DFT results

r2SCAN gives the (0001) surface of Ti4Nb3Pt2 (P-3m1) (8.4 Å film) a work function of 3.33 eV.
r2SCAN gives a PtAg(10-11) slab (P-3m1, trigonal) (9.3 Å thick layer) a work function of 4.62 eV.
r2SCAN predicts that a WNi$_{3}$Zn$_{2}$(110) slab (P4/mmm, tetragonal) (5.6 Å thick layer) has a work function of 4.57 eV.
r2SCAN+SOC gives an Ag$_{2}$Sn(100) slab (I4/mmm, tetragonal) (3.6 Å thick layer) a work function of 4.21 eV.
r2SCAN predicts that the (110) surface of NbAu (P4/mmm) (6.0 Å film) has a work function of 4.22 eV.
r2SCAN+D3(BJ)-ATM predicts that a VTlF$_{2}$(11-20) slab (R-3m, rhombohedral) (8.2 Å thick layer) has a work function of 2.94 eV.
r2SCAN gives the (110) surface of V2RhPd2 (I4/mmm) (3.8 Å film) a work function of 4.70 eV.
HSE06 gives an Ir$_{5}$Rh$_{4}$(010) slab (Immm, orthorhombic) (8.1 Å thick layer) a work function of 4.54 eV.
LDA gives a Rh$_{3}$Cu(11-20) slab (R-3m, rhombohedral) (6.7 Å thick layer) a work function of 4.75 eV.
PBEsol gives a Mg$_{2}$ZrIr$_{3}$(010) slab (Cmmm, orthorhombic) (20.1 Å thick layer) a work function of 4.51 eV.
MS0 predicts that a BaInTeO$_{6}$(11-20) slab (P312, trigonal) (10.9 Å thick layer) has a work function of 7.21 eV.
PBEsol gives a TiNi$_{2}$Ga(110) slab (P4/mmm, tetragonal) (6.4 Å thick layer) a work function of 4.48 eV.
r2SCAN predicts that the (101) surface of Ta4W5 (I4/mmm) (12.1 Å film) has a work function of 3.94 eV.
PBEsol gives a (11-20) slab of BaLaAu$_{4}$ (thickness ≈ 7 Å, indices referred to the ordered cell) a work function of 3.49 eV.
PBEsol gives the (11-20) surface of CoPd2Ni4 (R3m) (3.9 Å film) a work function of 4.71 eV.
vdW-DF-cx+U predicts that a (001) slab of La$_{5}$P$_{4}$As (t$_{film}$ ≈ 11 Å, surface ∥ parent {110}_cubic) has a work function of 3.41 eV.